Relaxed structures from a DFT study of a free-standing (100) film of 6 cation layers cut from body-centred tetragonal (P42/mnm) AlN; indexed on a 5.3 × 5.3 × 3.1 Å cell, 2×1 cell, with 2 H2O taken up on each face per 33 Å² cell

They can include metastable forms, forms that only their symmetry keeps from distorting, and reference structures, such as a clean host or a free molecule. Many lattices were held, and may come from another functional. Learned potentials proposed many of the starting structures, and made any amorphous part.

A film (24 Al, 8 H, 24 N and 4 O atoms), relaxed in r2SCAN+rVV10:
60
Lattice="6.1935 0 0 0 5.2741 0 0 0 33.2" pbc="T T F"
H 1.779 0.647 7.022
H 4.875 0.645 7.022
H 0.483 1.605 7.387
H 3.58 1.605 7.387
N 1.343 1.205 7.739
N 4.44 1.205 7.74
Al 1.53 0.974 9.507
Al 4.626 0.974 9.507
O 1.558 4.418 9.942
O 4.654 4.418 9.942
N 3.08 1.706 10.318
N 6.177 1.706 10.318
Al 0.005 3.598 10.432
Al 3.102 3.598 10.432
Al 3.092 1.692 12.237
Al 6.189 1.692 12.237
N 0.004 3.601 12.322
N 3.101 3.601 12.322
N 1.545 0.967 12.975
N 4.642 0.967 12.975
Al 1.551 4.337 13.043
Al 4.648 4.337 13.043
Al 1.547 0.94 14.887
Al 4.644 0.94 14.887
N 1.55 4.307 14.947
N 4.647 4.307 14.947
N 3.096 1.669 15.617
N 6.192 1.669 15.617
Al 0.002 3.575 15.673
Al 3.098 3.575 15.673
Al 3.096 1.7 17.526
Al 6.193 1.7 17.526
N 0.002 3.607 17.582
N 3.098 3.607 17.582
N 1.547 0.969 18.252
N 4.644 0.969 18.252
Al 1.55 4.335 18.312
Al 4.647 4.335 18.312
Al 1.546 0.939 20.157
Al 4.643 0.939 20.157
N 1.553 4.309 20.224
N 4.65 4.309 20.224
N 3.094 1.675 20.878
N 6.19 1.675 20.878
Al 0.005 3.584 20.963
Al 3.102 3.584 20.963
Al 3.092 1.679 22.768
Al 6.189 1.679 22.768
N 0.018 3.571 22.882
N 3.114 3.571 22.882
O 1.54 0.859 23.258
O 4.637 0.859 23.259
Al 1.568 4.303 23.693
Al 4.665 4.302 23.693
N 1.754 4.074 25.461
N 4.85 4.071 25.461
H 2.612 3.672 25.815
H 5.711 3.672 25.814
H 1.318 4.633 26.178
H 4.413 4.629 26.178

A film (24 Al, 8 H, 24 N and 4 O atoms), relaxed in r2SCAN+rVV10:
60
Lattice="6.1935 0 0 0 5.2741 0 0 0 32.9" pbc="T T F"
H 1.319 0.634 7.019
H 4.416 0.634 7.019
H 2.615 1.592 7.386
H 5.712 1.592 7.386
N 1.755 1.192 7.738
N 4.852 1.192 7.738
Al 1.565 0.962 9.505
Al 4.661 0.962 9.505
O 1.536 4.405 9.938
O 4.633 4.405 9.938
N 0.015 1.694 10.316
N 3.111 1.694 10.316
Al 3.089 3.586 10.43
Al 6.186 3.586 10.43
Al 0.002 1.681 12.235
Al 3.098 1.681 12.235
N 3.09 3.59 12.32
N 6.187 3.59 12.32
N 1.549 0.957 12.973
N 4.646 0.957 12.972
Al 1.543 4.327 13.041
Al 4.639 4.327 13.04
Al 1.545 0.933 14.884
Al 4.642 0.933 14.883
N 1.543 4.299 14.945
N 4.64 4.3 14.943
N 3.094 1.662 15.612
N 6.19 1.662 15.612
Al 3.093 3.568 15.669
Al 6.188 3.568 15.669
Al 3.094 1.694 17.521
Al 6.188 1.694 17.521
N 3.094 3.601 17.578
N 6.188 3.601 17.577
N 1.544 0.964 18.242
N 4.641 0.962 18.249
Al 1.544 4.333 18.299
Al 4.641 4.331 18.308
Al 1.544 0.936 20.148
Al 4.641 0.932 20.159
N 1.544 4.305 20.208
N 4.641 4.3 20.223
N 3.091 1.67 20.869
N 6.191 1.67 20.87
Al 0.004 3.568 20.94
Al 3.084 3.567 20.938
Al 3.127 1.667 22.776
Al 6.155 1.667 22.777
N 0.018 3.581 22.863
N 3.07 3.58 22.86
O 1.544 0.894 23.269
N 4.641 0.913 23.488
Al 4.64 4.361 23.522
Al 1.545 4.359 23.591
H 4.632 2.554 25.151
N 4.622 3.566 25.34
O 1.556 4.247 25.363
H 3.759 3.786 25.839
H 1.539 5.106 25.79
H 5.455 3.796 25.881

A film (24 Al, 8 H, 24 N and 4 O atoms), relaxed in r2SCAN+rVV10:
60
Lattice="6.1935 0 0 0 5.2741 0 0 0 33" pbc="T T F"
H 5.444 0.647 7.023
H 3.829 0.661 7.026
H 0.719 1.869 7.106
H 2.358 1.874 7.1
N 4.641 1.027 7.51
N 1.541 1.515 7.573
Al 1.546 1.027 9.3
Al 4.643 0.957 9.316
O 1.547 4.449 9.709
O 4.644 4.408 9.77
N 3.106 1.702 10.115
N 6.18 1.702 10.115
Al 0.007 3.599 10.221
Al 3.087 3.6 10.221
Al 3.097 1.689 12.033
Al 6.191 1.689 12.033
N 0.005 3.597 12.113
N 3.09 3.597 12.112
N 1.547 0.964 12.769
N 4.644 0.963 12.771
Al 1.548 4.334 12.84
Al 4.644 4.333 12.828
Al 1.548 0.937 14.681
Al 4.644 0.934 14.681
N 1.548 4.303 14.742
N 4.645 4.3 14.736
N 3.096 1.664 15.411
N 6.192 1.664 15.411
Al 3.097 3.571 15.466
Al 6.193 3.571 15.466
Al -0.001 1.696 17.32
Al 3.096 1.696 17.32
N 0.001 3.603 17.375
N 3.098 3.603 17.375
N 1.548 0.965 18.047
N 4.644 0.965 18.047
Al 1.55 4.331 18.105
Al 4.647 4.331 18.106
Al 1.547 0.933 19.952
Al 4.644 0.933 19.952
N 1.554 4.303 20.018
N 4.651 4.303 20.018
N 3.095 1.669 20.674
N 6.191 1.669 20.674
Al 0.007 3.578 20.758
Al 3.103 3.578 20.758
Al 3.093 1.672 22.564
Al 6.19 1.672 22.564
N 0.02 3.564 22.677
N 3.116 3.564 22.677
O 1.541 0.852 23.056
O 4.638 0.852 23.056
Al 1.57 4.296 23.489
Al 4.666 4.296 23.489
N 1.76 4.063 25.257
N 4.857 4.063 25.257
H 2.62 3.66 25.608
H 5.717 3.66 25.608
H 1.325 4.619 25.977
H 4.421 4.618 25.977
